Computed values

According to RPBE against the same structure, NaO3Sb [R-3c, rhombohedral] (compare: structure) has an E − E_ref (RPBE, ref: lower-energy structure in the trial report) of 131 meV per atom.
According to RPBE against the same structure, BiRhTb [P63mc, hexagonal] (compare: structure) has an E − E_ref (RPBE, ref: lower-energy structure in the trial report) of 47 meV per atom.
At the RPBE against the same structure level, LiLuO2 [P21/c] (compare: structure) shows an E − E_ref (RPBE, ref: lower-energy structure in the trial report) of 79 meV per atom.
At the RPBE against the same structure level, AuCa2Pt [Fm-3m, cubic] (compare: structure) shows an E − E_ref (RPBE, ref: lower-energy structure in the trial report) of 38 meV per atom.
According to RPBE against the same structure, Te3Y2 [R-3m, rhombohedral] (compare: structure) has an E − E_ref (RPBE, ref: lower-energy structure in the trial report) of 47 meV per atom.
At the RPBE against the same structure level, NTi2Zn MAX phase (compare: structure) shows an E − E_ref (RPBE, ref: lower-energy structure in the trial report) of 22 meV per atom.
At the RPBE against the same structure level, Y2O3 [R-3c] (compare: structure) shows an E − E_ref (RPBE, ref: lower-energy structure in the trial report) of 53 meV per atom.
At the RPBE against the same structure level, Na2S [Pnma] (compare: structure) shows an E − E_ref (RPBE, ref: lower-energy structure in the trial report) of 47 meV per atom.
At the RPBE against the same structure level, LuPt2In [Fm-3m] (compare: structure) shows an E − E_ref (RPBE, ref: lower-energy structure in the trial report) of 29 meV per atom.
At the RPBE against the same structure level, TiNiSi [P-62m] (compare: structure) shows an E − E_ref (RPBE, ref: lower-energy structure in the trial report) of 38 meV per atom.